We ran DD-r2SCANH with spin-orbit coupling on cubic Hf3GeO8 (space group P-43m) and found that its theoretical band gap is 6.9 eV.
We ran G0W0 with spin-orbit coupling on AgMg2GaS4 (space group I-42m) and found that its theoretical band gap is 3.7 eV.
We ran HSE06 hybrid DFT on monoclinic Zn2TeO5 (space group C2/c) and found that its theoretical band gap is 3.2 eV.
When monoclinic BiLa3O6 (space group C2/m) is calculated with HSE06 hybrid DFT, the theoretical band gap is 4.1 eV.
We ran HSE06 hybrid DFT on monoclinic Ga2CaO4 and found that its theoretical band gap is 4.9 eV.
When tetragonal CuAg2SbS4 (space group I-4) is calculated with HSE06 hybrid DFT, the theoretical band gap is 0.9 eV.
We ran HSE06 hybrid DFT on monoclinic WSn2O5 (space group P21/c) and found that its theoretical band gap is 2.9 eV.
When zircon-type LuVO4 (space group I41/amd) is calculated with HSE06 hybrid DFT, the theoretical band gap is 4.5 eV. In the lab, it shows a band gap of 3.8 eV (single crystal).